Simulation summary

Task: estimate the r²SCAN+rVV10 result for BiScS2 [P2/c, #13].
Answer: shear modulus of elasticity 19.3 GPa, elastic modulus 52.9 GPa, lateral contraction ratio ν 0.37, density 5.41 g/cm^3, bulk modulus −V(∂P/∂V) 64.8 GPa and universal elastic anisotropy (A_U) 8.6

Q: What does r²SCAN+rVV10 give for TlReCl6 [R-3]?
A: The saturation magnetisation μ_0M_s is 0.12 T and the P(E_F) is 100 %.

Q: What does r²SCAN give for K4NaCu3F12 [Im-3m, #229]?
A: The DOS effective mass m_d* of the conduction band is 1.2 m_e, the effective density of states at the conduction band edge at 300 K is 3.4e+19 cm⁻³, the energy offset of the next same-spin conduction band is 0.63 eV, the effective hole mass is 0.84 m_e, the density of states effective mass of holes is 4.0 m_e and the effective DOS N_v (T = 300 K) is 2e+20 cm⁻³.

Q: What does r²SCAN give for ScPdAuIn [F-43m, #216]?
A: The C11 is 142 GPa, the C12 is 116 GPa and the C44 is 58.3 GPa.

Task: estimate the r²SCAN shifted to the HSE06 gap result for Sr3CuNb2O9 [C2/m, #12].
Answer: zero-frequency electronic refractive index 2.00, electronic contribution to the dielectric constant 3.98, refractive index at a wavelength of 589 nm 2.03, optical anisotropy Δn in the long-wavelength limit 0.053, refractive-index anisotropy at 589 nm 0.061 and Abbe coefficient 40

Task: estimate the r²SCAN result for La4Au9Al13 [P-6m2].
Answer: ρλ product along the least favorable axis 38.2 ×10⁻¹⁶ Ω m²

Q: What does r²SCAN+rVV10 give for C24H24FeN6O2S2 [P-1, #2]?
A: The N 2p PDOS per atom integrated over occupied states is 3.4, the occupied N 2p band center relative to the valence band maximum is -5.65 eV, the H 1s PDOS per atom integrated over occupied states is 0.6, the occupied H 1s band center relative to the valence band maximum is -7.44 eV, the Fe 3d PDOS per atom integrated over occupied states is 6.1 and the occupied Fe 3d band center relative to the valence band maximum is -3.20 eV.

Task: estimate the r²SCAN+U+rVV10 result for RbMnICl6 [Cm, #8].
Answer: atomic volume 29.3 Å3/atom

Task: estimate the r²SCAN result for CaAg4In2Ga [R-3m, #166].
Answer: 400–700 nm absorption cross section per volume of a sphere in water in the small-particle limit 13 μm²/μm³ and 700–1350 nm absorption cross section per volume of a sphere in water in the small-particle limit 3.4 μm²/μm³

Q: What does r²SCAN give for ordered MgGa1.5Al1.5 [Pmmm, #47]?
A: The ε_2 at 0.5 eV excluding the intraband (Drude) term is 103, the ε_2 at 0.75 eV excluding the intraband (Drude) term is 58, the ε_2 at 1 eV excluding the intraband (Drude) term is 47, the ε_2 at 1.25 eV excluding the intraband (Drude) term is 53, the ε_2 at 1.5 eV excluding the intraband (Drude) term is 46 and the ε_2 at 2 eV excluding the intraband (Drude) term is 30.

Task: estimate the r²SCAN+U result for CaLaFe2O6 [P21/m, #11].
Answer: partial DOS of Ca 3d states at E_F per eV and Ca atom 0.002, partial DOS of La 5d states at E_F per eV and La atom 0.004, partial DOS of La 4f states at E_F per eV and La atom 0.002, partial DOS of Fe 3d states at E_F per eV and Fe atom 0.060 and partial DOS of O 2p states at E_F per eV and O atom 0.064

Q: What does r²SCAN+rVV10 give for Tl2CeSnTe4 [P2/m, #10]?
A: The tin electric field gradient (V_zz) is 3.67 ×10²¹ V/m² and the asymmetry parameter of the electric field gradient at Sn is 0.24.

Task: estimate the r²SCAN+rVV10 result for KCuP2Se5 [P21/c, #14].
Answer: effective mass of electrons along the crystallographic b axis 0.96 m_e, electron effective mass at 5° from the c axis 1.5 m_e and m_n* at 5° to the bc-plane normal 7.8 m_e

Q: What does r²SCAN give for Sc4SnAsTe2 [P2/m, #10]?
A: The bulk elastic modulus is 70 GPa.

Task: estimate the r²SCAN result for WNiP [P-62m, #189].
Answer: density of states at the Fermi energy 0.80 per eV per atom

Task: estimate the r²SCAN result for HfTi3Cu2 [P4mm].
Answer: ε_2 at 0.5 eV excluding the intraband (Drude) term 60, ε_2 at 0.75 eV excluding the intraband (Drude) term 51, ε_2 at 1 eV excluding the intraband (Drude) term 40, ε_2 at 1.25 eV excluding the intraband (Drude) term 34, ε_2 at 1.5 eV excluding the intraband (Drude) term 29 and ε_2 at 2 eV excluding the intraband (Drude) term 28